When a-HfO2/a-In3GaZn2O8 interface with a nearby oxygen vacancy (within non-crystalline In3GaZn2O8, 0.5 Å from interface no. 2) is calculated with HISS (remark: one site in one model; one charge is only metastable; the glass itself may hold the carrier; the defect moves or rebonds away from this site; a lower structure may be missing; the same calculation in HSE06 missed its lab check), the transition level above valence band of amorphous In3GaZn2O8 (+2/0) is 3.71 eV. When a-Al2O3/a-In3GaZn2O8 interface with a nearby oxygen vacancy (4.2 Å deep in the a-In3GaZn2O8 layer measured from interface 2, bonded to 3 In) is calculated with hybrid DFT (HSE06) (remark: one site in one model; one charge is only metastable; the defect moves or rebonds away from this site; not converged with the cell's size; a lower structure may be missing; this method missed its lab check), the transition level above valence band of amorphous In3GaZn2O8 (+2/+1) is 3.61 eV, the transition level below conduction band of amorphous In3GaZn2O8 (+2/+1) is -1.35 eV, the transition level above valence band of amorphous Al2O3 (+2/+1) is 4.10 eV and the transition level below conduction band of amorphous Al2O3 (+2/+1) is 1.34 eV.